Simulation summary

Crystal, Space group, Case, Functional, Remark, Result
CdSnO₃, #12, "neutral point defect Sn_Cd, vs. pure elements, 30 atoms/cell", PBEsol, -, defect formation energy -0.27 eV
sellaite (MgF₂), -, "neutral point defect Hᵢ, 24 atoms per supercell", HSE06@PBE, -, calculated E_LUMO − E_HOMO 4.025 eV; net spin magnetisation per cell 1 μB; largest local magnetic moment (spin contribution) 0.250 μB
WTiO₄(100) surface, #119, film thickness 3.9 Å, PBE, doubtful: it includes the strain energy of another functional's geometry, surface formation energy 0.72 J/m^2
AgCu7O4, C2/m, "neutral Ag-on-Cu antisite (site 4 of 4), 36-atom cell", PBEsol, -, calculated largest energy gap near the Fermi level 0.491 eV; calculated E_LUMO − E_HOMO 0.491 eV
Mg4SnSiGe2O12, P1, -, PBE, doubtful: it includes the strain energy of another functional's geometry, formation energy per atom -1.96 eV atom⁻¹
NiCu₅(010) surface, #65, film thickness 5.3 Å, optB88-vdW, -, work function φ 4.77 eV
MgHgSe₂(112̄0) surface, #160, film thickness 8.6 Å, PBEsol, -, surface formation energy 0.33 J/m^2
Sc₄SeS₅, -, "neutral point defect V_S (site 3 of 5) in a sheet, 30 atoms per supercell", optB88-vdW, doubtful, conduction band minimum below the vacuum level 5.25 eV
W, -, "(110) film, about 11 Å thick, with Nb for the outermost W", PBE, -, density of states within about 0.2 eV of the Fermi energy 0.672 states/eV per atom
Ba₂LaCu₂TaO₈, #123, "neutral point defect V_O (next to 2 Ta), vs. pure elements, 28 atoms/cell", MACE-MPA-0 (machine-learned potential), -, defect formation energy 4.17 eV
BaSrPI, #160, "neutral point defect Iᵢ, vs. pure elements, 28 atoms/cell", PBE, doubtful: it includes the strain energy of another functional's geometry, defect formation energy 0.69 eV
PtCo₂Si₆, #71, -, PBE, -, V/N 13.9 Å³ per atom